I6InRb2Ti in No. 2; r2SCAN+U+rVV10; net magnetization 0.00 μ_B/atom
CoGe2Mg2Ru in No. 72; r2SCAN; net magnetization 0.00 μ_B/atom
AlPd8V2 in No. 12; r2SCAN; net magnetization 0.00 μ_B/atom
Ta4VW3 in Pmmm; r2SCAN; net magnetization 0.00 μ_B/atom
Al2La4S in No. 12; r2SCAN; net magnetization 0.14 μ_B/atom
GaPSr4 in No. 65; r2SCAN; net magnetization 0.06 μ_B/atom
Br8Ca2KPu in No. 10; r2SCAN+rVV10; net magnetization 0.42 μ_B/atom
K4O12Pu3Zn in No. 229; r2SCAN+U; net magnetization 0.00 μ_B/atom
FeRuV3 in No. 12; r2SCAN; net magnetization 0.35 μ_B/atom
TiVW4 in No. 12; r2SCAN; net magnetization 0.10 μ_B/atom
NbO4Ti in No. 2; r2SCAN+U; net magnetization 0.00 μ_B/atom
ScHfAl2 in Cmmm; r2SCAN; net magnetization 0.00 μ_B/atom
AgLa3Mn4O12 in No. 3; r2SCAN+U; net magnetization 0.70 μ_B/atom
Ba3Fe2O9Ru in No. 186; r2SCAN+U; net magnetization 0.00 μ_B/atom
CaCu3F12Rb2 in No. 12; r2SCAN; net magnetization 0.09 μ_B/atom
Ti3Te2 in I4/mmm; r2SCAN+rVV10; net magnetization 0.00 μ_B/atom
AsNi2Se3 in No. 164; r2SCAN+rVV10; net magnetization 0.00 μ_B/atom
O7Si2TcYb in No. 5; r2SCAN; net magnetization 0.00 μ_B/atom
BiNpO8Sc2 in No. 65; r2SCAN; net magnetization 0.00 μ_B/atom
EuAlH5 in P212121; r2SCAN; net magnetization 1.00 μ_B/atom
I6MgMn2 in No. 12; r2SCAN+U+rVV10; net magnetization 0.00 μ_B/atom
CoFe2Ni6Y3 in No. 166; r2SCAN; net magnetization 0.63 μ_B/atom
AlCoO6Os in No. 163; r2SCAN+U; net magnetization 0.22 μ_B/atom
CoF3H in No. 14; r2SCAN+U+rVV10; net magnetization 0.00 μ_B/atom
Ni5RhZr2 in No. 55; r2SCAN; net magnetization 0.04 μ_B/atom
CrKP2S5Se2 in No. 5; r2SCAN+rVV10; net magnetization 0.00 μ_B/atom
Fe2I8Pb in No. 12; r2SCAN+U+rVV10; net magnetization 0.00 μ_B/atom
BiCoSnO5 in C2/c; r2SCAN+U; net magnetization 0.00 μ_B/atom
FeMnV6 in No. 123; r2SCAN; net magnetization 0.27 μ_B/atom
Cr5Mn in No. 65; r2SCAN; net magnetization 0.15 μ_B/atom
MnIrGe in P-62m; r2SCAN; net magnetization 0.00 μ_B/atom
WP2O7 in P21; r2SCAN+U; net magnetization 0.20 μ_B/atom